DFT results

## tetragonal ordered Cd0.5Hg2.5Sb2 (space group P-42m, No. 111)
DFT-PBEsol results
computed E_gap: 0.0 eV